First-principles data

WMo$_{2}$O$_{6}$ (P4$_{2}$/mnm) by r2SCAN+U+rVV10 => heat of formation -2.1 eV/atom
Sc$_{3}$TaFe$_{8}$ (P$\bar{4}$m2) by r2SCAN => heat of formation -0.2 eV/atom
SnGe8As (R-3m) by r2SCAN+rVV10 => heat of formation 0.0 eV/atom
Ba2PdSi (R3m) by r2SCAN+rVV10 => heat of formation -0.6 eV/atom
CoNi$_{2}$OsIr$_{2}$Pt$_{4}$ (P4/mmm) by r2SCAN => heat of formation -0.1 eV/atom
Mg$_{24}$Zn$_{4}$CrV$_{3}$O$_{32}$ (Fmmm) by r2SCAN+U => heat of formation -2.7 eV/atom
KBaPt$_{3}$AuTl$_{2}$In$_{2}$ (Pm) by PBEsol => heat of formation -0.4 eV/atom
bismuth vanadate (P3$_{2}$21) by PBEsol => heat of formation -2.0 eV/atom